We ran GGA-PBE on a neutral Si vacancy in SnPb2SiGe4 [Amm2] (32-atom cell) and found that its avg. 1NN radial relaxation around the defect (+ outward, − inward) is -0.613 Å and its largest host-atom relaxation distance is 1.052 Å.

We ran r²SCAN on neutral V_O (site 8 of 8) in O8Ti3Zr [Pm] (supercell of 24 atoms) and found that its avg. 1NN radial relaxation around the defect (+ outward, − inward) is 0.012 Å and its largest host-atom relaxation distance is 0.207 Å.

When neutral V_Ba in PbFCl-type BaClF (supercell of 24 atoms) is calculated with GGA-PBEsol, the avg. 1NN radial relaxation around the defect (+ outward, − inward) is 0.229 Å and the largest host-atom relaxation distance is 0.230 Å.

When neutral V_Sr in double perovskite AlO6Sr2Ta [Fm-3m] (supercell of 40 atoms) is calculated with GGA-PBEsol, the avg. 1NN radial relaxation around the defect (+ outward, − inward) is 0.069 Å and the largest host-atom relaxation distance is 0.072 Å.

When neutral V_H (site 2 of 2) in HLiS [Pcca] (supercell of 48 atoms) is calculated with GGA-PBE, the avg. 1NN radial relaxation around the defect (+ outward, − inward) is 0.168 Å and the largest host-atom relaxation distance is 0.168 Å.

When neutral Vac_I in I6TiV [P-31m] (supercell of 24 atoms) is calculated with PBE+D3(BJ), the avg. 1NN radial relaxation around the defect (+ outward, − inward) is 0.359 Å and the largest host-atom relaxation distance is 0.490 Å.

We ran GGA-PBEsol on neutral Zn_Cd in CdS2Se2Zn3 [Cmm2] (supercell of 32 atoms) and found that its avg. 1NN radial relaxation around the defect (+ outward, − inward) is -0.146 Å and its largest host-atom relaxation distance is 0.153 Å.

When a neutral Hf vacancy (site 1 of 2) in Hf3ZrN4 [Cmmm] (32-atom cell) is calculated with GGA-PBE, the avg. 1NN radial relaxation around the defect (+ outward, − inward) is 0.088 Å and the largest host-atom relaxation distance is 0.103 Å.

We ran GGA-PBEsol on a neutral Mg vacancy (next to 4 Ga, 4 K and 6 Mg) in K2Mg3Ga3 [R3m] (32-atom cell) and found that its avg. 1NN radial relaxation around the defect (+ outward, − inward) is 0.013 Å and its largest host-atom relaxation distance is 0.508 Å.

When neutral V_N (next to 4 Ga) in AlGa2N3 [P6_3mc] (supercell of 48 atoms) is calculated with GGA-PBEsol, the avg. 1NN radial relaxation around the defect (+ outward, − inward) is -0.074 Å and the largest host-atom relaxation distance is 0.084 Å.

We ran GGA-PBE on neutral Ge_C (site 2 of 5) in C5GeSi6 [P1] (supercell of 24 atoms) and found that its avg. 1NN radial relaxation around the defect (+ outward, − inward) is 0.282 Å and its largest host-atom relaxation distance is 0.508 Å.

We ran GGA-PBE on neutral Bi_Ru in BiRuY [F-43m] (supercell of 24 atoms) and found that its avg. 1NN radial relaxation around the defect (+ outward, − inward) is 0.273 Å and its largest host-atom relaxation distance is 0.401 Å.

We ran LDA on neutral V_C in CNNbTa [R3m] (supercell of 28 atoms) and found that its avg. 1NN radial relaxation around the defect (+ outward, − inward) is -0.024 Å and its largest host-atom relaxation distance is 0.055 Å.

We ran GGA-PBEsol on neutral V_Sc (site 2 of 3) in AlIn3N7Sc3 [Cm] (supercell of 28 atoms) and found that its avg. 1NN radial relaxation around the defect (+ outward, − inward) is 0.153 Å and its largest host-atom relaxation distance is 0.215 Å.

When neutral V_Sn (site 3 of 3) in Ge6SiSn3 [Cm] (supercell of 30 atoms) is calculated with GGA-PBE, the avg. 1NN radial relaxation around the defect (+ outward, − inward) is -0.494 Å and the largest host-atom relaxation distance is 0.524 Å.

When neutral Ni_Fe (site 1 of 2) in Fe2NiPdSb12 [P-1] (supercell of 32 atoms) is calculated with GGA-PBE, the avg. 1NN radial relaxation around the defect (+ outward, − inward) is 0.044 Å and the largest host-atom relaxation distance is 0.065 Å.

We ran GGA-PBEsol on neutral V_C in CSi [I-4m2] (biaxial ε_∥ = +1% on (001), 32 atoms/cell) and found that its avg. 1NN radial relaxation around the defect (+ outward, − inward) is -0.012 Å and its largest host-atom relaxation distance is 0.076 Å.

When neutral V_Hf in CHfN3Zr3 [Pmmm] (supercell of 32 atoms) is calculated with r²SCAN, the avg. 1NN radial relaxation around the defect (+ outward, − inward) is 0.131 Å and the largest host-atom relaxation distance is 0.145 Å.

We ran GGA-PBEsol on neutral V_Cd in inverse spinel CdIn2O4 [Imma] (supercell of 28 atoms) and found that its avg. 1NN radial relaxation around the defect (+ outward, − inward) is 0.103 Å and its largest host-atom relaxation distance is 0.147 Å.

When neutral Vac_Cl in ClOV [Pmmn] (biaxial ε_∥ = +1.5% on (001), 24 atoms/cell) is calculated with rVV10, the avg. 1NN radial relaxation around the defect (+ outward, − inward) is 0.260 Å and the largest host-atom relaxation distance is 0.274 Å.

We ran GGA-PBEsol on a neutral Cd vacancy in Mg3CdS4 [R3m] (under -1.5% of biaxial strain in the (111) plane, 32-atom cell) and found that its avg. 1NN radial relaxation around the defect (+ outward, − inward) is -0.076 Å and its largest host-atom relaxation distance is 0.088 Å.

When neutral V_Hf in HfZr3 [P-6m2] (supercell of 36 atoms) is calculated with GGA-PBEsol, the avg. 1NN radial relaxation around the defect (+ outward, − inward) is -0.016 Å and the largest host-atom relaxation distance is 0.034 Å.

When neutral Nb_Al in 211 MAX phase AlCNb2 (supercell of 32 atoms) is calculated with GGA-PBE, the avg. 1NN radial relaxation around the defect (+ outward, − inward) is 0.021 Å and the largest host-atom relaxation distance is 0.061 Å.

When a neutral Al-on-In antisite in AlIn3P4 [P-43m] (32-atom cell) is calculated with r²SCAN, the avg. 1NN radial relaxation around the defect (+ outward, − inward) is -0.145 Å and the largest host-atom relaxation distance is 0.145 Å.

We ran GGA-PBE on neutral Ge_Si in GeMg4Si [P4/mmm] (supercell of 24 atoms) and found that its avg. 1NN radial relaxation around the defect (+ outward, − inward) is 0.009 Å and its largest host-atom relaxation distance is 0.009 Å.

When neutral V_P (site 4 of 4) in Ga5InP6 [Cm] (supercell of 36 atoms) is calculated with GGA-PBEsol, the avg. 1NN radial relaxation around the defect (+ outward, − inward) is -0.140 Å and the largest host-atom relaxation distance is 0.490 Å.

We ran LDA on neutral V_Sb in LiSbZn [Cmc2_1] (supercell of 24 atoms) and found that its avg. 1NN radial relaxation around the defect (+ outward, − inward) is -0.149 Å and its largest host-atom relaxation distance is 0.530 Å.

When neutral Zr_Hf in HfO4Zr [P2_1/m] (supercell of 24 atoms) is calculated with GGA-PBEsol, the avg. 1NN radial relaxation around the defect (+ outward, − inward) is 0.015 Å and the largest host-atom relaxation distance is 0.016 Å.

When neutral V_S in MnS [Fm-3m] (supercell of 32 atoms) is calculated with LDA, the avg. 1NN radial relaxation around the defect (+ outward, − inward) is -0.588 Å and the largest host-atom relaxation distance is 0.588 Å.

We ran GGA-PBE on a neutral P-on-Al antisite (site 3 of 3) in GaAl3P2As2 [Pm] (32-atom cell) and found that its avg. 1NN radial relaxation around the defect (+ outward, − inward) is 0.056 Å and its largest host-atom relaxation distance is 0.137 Å.

When neutral V_Al (site 1 of 3) in Al3GaN4 [P3m1] (biaxial ε_∥ = +3% on (0001), 32 atoms/cell) is calculated with GGA-PBEsol, the avg. 1NN radial relaxation around the defect (+ outward, − inward) is 0.229 Å and the largest host-atom relaxation distance is 0.238 Å.

We ran r²SCAN on neutral V_Sr in Ca2F6Sr [I4/mmm] (supercell of 36 atoms) and found that its avg. 1NN radial relaxation around the defect (+ outward, − inward) is 0.091 Å and its largest host-atom relaxation distance is 0.108 Å.